Computed values

Formula; Space group; Case; Method; Result
Ca2Cu4ZnGa3; P-4m2; -; HSE06 hybrid DFT; density of states within about 0.4 eV of the Fermi level 0.381 states/eV per atom
Ni2Zr3Ge4; C2/m; (010)-oriented surface, 6.0 Å film; r2SCAN meta-GGA; surface energy 1.6 J/m2
Ag2CoIrTe4; P2/m; -; PBEsol+DMFT; "largest lasting moment of a d shell in the paramagnet 0.139 μB; largest instantaneous moment of a d shell 1.314 μB; mass enhancement of the quasiparticles 1.130"
Ga4As3Bi; C2; substitutional In on the Ga site (next to 2 As and 2 Bi), 1 in 24; r2SCAN meta-GGA; "lattice constant a 8.302 Å; lattice constant b 11.77 Å; lattice constant c 4.126 Å; mean distance from the doped site to its 4 nearest neighbours 2.685 Å; change in volume per atom 0.952 %"